| crystal | space group | system | method | remark | result |
|---|---|---|---|---|---|
| Hf3Te2 | I4/mmm | - | optPBE-vdW | without LO-TO splitting | highest zone-center phonon frequency 163 cm-1 |
| NaScIn2Cl6 | R3 | - | EV93 | doubtful | mean electron effective mass 3.98 m_e |
| RbTaF3 | Pm-3m | -2.25% biaxial strain in the (001) plane, other dimensions held | r2SCAN meta-GGA | - | lowest optical phonon at the zone centre (negative if imaginary) 82.27 cm⁻¹ |
| CuAgHgSnS4 | I-4 | +0.75% (001) biaxial strain | r2SCAN meta-GGA | - | lattice constant a 5.780 Å; lattice constant c 11.02 Å; density 5.582 g/cm³; mean distance to the nearest neighbour 2.381 Å; shortest distance from Sn to its first shell of neighbours 2.441 Å; longest distance from Sn to its first shell of neighbours 2.441 Å |
| Cd3ZnS3Te | R3m | - | r2SCAN meta-GGA | - | volume 26.0 Å³/atom |
| MgYCu2Ga2 | P-3m1 | - | PET-OMat-S (machine-learned potential) | without LO-TO splitting | highest zone-center phonon frequency 243 cm-1 |
| ZnIn2SnP4 | I-42m | - | DFT-LDA | - | formation energy -0.20 eV/atom |
| VAg2 | Cmcm | - | MACE-MPA-0 (machine-learned potential) | not the ground state | shear modulus (Hill average) 34.15 GPa; Young's modulus (Hill average) 90.37 GPa; Poisson's ratio (Hill average) 0.323; longitudinal speed of sound in a polycrystal 3.876 km/s; transverse speed of sound in a polycrystal 1.981 km/s; elastic Debye temperature 257.2 K |